Compound; Case; Theory; Remark; Result
θ-TaN(0001), with a full layer of NH in the places of the next N; reaction N-H* + MoO2Cl2 → N-MoOCl2(OH)*, 0.89 nm² cell, gas at 10 Pa; transition-state theory on rev-vdW-DF2//r2SCAN+rVV10; "this method missed its lab check on sticking probabilities; a structure isn't fully relaxed; crowded by its periodic images; its electronic state is in doubt; the adsorbed molecule is an ion; the product can fall back, so it assumes a further step that takes 1 s"; "log10 of the net rate per site in s⁻¹ at 150 °C, ignoring competing reactions -4.9; log10 of the net rate per site in s⁻¹ at 250 °C, ignoring competing reactions -4.1; log10 of the net rate per site in s⁻¹ at 350 °C, ignoring competing reactions -5.0; log10 of the net rate per site in s⁻¹ at 450 °C, ignoring competing reactions -6.1"
clean W(110) surface; "(cyclopentadienyl)trimethoxohafnium adsorbed on a full inhibitor layer of butanethiol (bound by BuSH → C4H9S* + ½ H2; 6.1 per nm²), less one molecule per cell,, 1.48 nm² periodic slab, gas held at 10 Pa"; transition-state theory on rev-vdW-DF2//r2SCAN+rVV10; "not checked against measurements; the reference layer relaxed to a lower form; with estimated vibrations"; log10 of the equilibrium fractional coverage by the intact molecule at 250 °C, ignoring reactions -9.2